Simulation summary

According to r2SCAN+rVV10, Ni on Mo's site in free-standing monolayer 2H-MoS2 (remark: a lower bound, as the guest's own compounds aren't counted; not checked against measurements) has a formation energy of the neutral defect under Mo-rich conditions, with μ_Ni referenced to fcc Ni of 4.65 eV and a formation energy of the neutral defect under S-rich conditions, with μ_Ni referenced to fcc Ni of 1.88 eV.
At the r2SCAN+rVV10 level, freestanding monolayer h-BN with Sb substituted at the N site (remark: depends on the cell's size; a lower bound, as the guest's own compounds aren't counted; not checked against measurements) shows a formation energy of the neutral defect (B-rich, Sb from solid Sb) of 3.75 eV and a formation energy of the neutral defect (N-rich, Sb from solid Sb) of 6.44 eV.
At the r2SCAN+rVV10 level, an adatom of Pt on free-standing monolayer arsenene (buckled honeycomb) (remark: the same atoms are lower as another defect; depends on the cell's size; not checked against measurements) shows a defect formation energy in the neutral charge state, with the Pt chemical potential set by fcc Pt of 2.07 eV.
According to r2SCAN+rVV10, substitutional Cu on the Se site in freestanding 2H-WSe2 monolayer (remark: not checked against measurements) has a formation energy when neutral (from fcc Cu and solid Se) of 3.78 eV.
At the r2SCAN+rVV10 level, substitutional Mn on the Mo site in freestanding 2H-MoSe2 monolayer (remark: not checked against measurements) shows a formation energy when neutral (from α-Mn and bcc Mo) of 1.67 eV.
At the r2SCAN+rVV10 level, vanadium on Mo's site beside an adatom of H in free-standing monolayer 2H-MoTe2 (remark: the same atoms are lower as another defect; a lower bound, as the guest's own compounds aren't counted; not checked against measurements) shows a neutral defect formation energy under Mo-rich conditions (V referenced to bcc V, H to H2 gas) of 0.59 eV and a neutral defect formation energy under Te-rich conditions (V referenced to bcc V, H to H2 gas) of -0.07 eV.
According to rev-vdW-DF2, O_Se defect in a free-standing 1T-PtSe2 monolayer (remark: a lower bound, as the guest's own compounds aren't counted; not checked against measurements) has a formation energy in charge state 0, Pt-rich conditions, with O in equilibrium with O2 gas of -0.24 eV and a formation energy in charge state 0, Se-rich conditions, with O in equilibrium with O2 gas of 0.20 eV.
According to rev-vdW-DF2, substitutional F on the S site in freestanding 2H-WS2 monolayer (remark: a lower bound, as the guest's own compounds aren't counted; not checked against measurements) has a formation energy in charge state 0, W-rich conditions, with F in equilibrium with F2 gas of -1.30 eV and a formation energy in charge state 0, S-rich conditions, with F in equilibrium with F2 gas of -0.06 eV.